r2SCAN meta-GGA predicts that Mn3BPO7 in Cm has a net magnetization of 0.00 μ_B/atom.

GGA-PBE gives CuNi3Co4 in Pmmm (under 2 GPa pressure) a net magnetization of 1.10 μ_B/atom.

GGA-PBEsol gives MnSTe in P-6m2 (fixed ReSTe cell) a net magnetization of 0.46 μ_B/atom.

PW91 predicts that Co3Pt3Fe2 in Cmmm (under 20 GPa pressure) has a net magnetization of 1.38 μ_B/atom.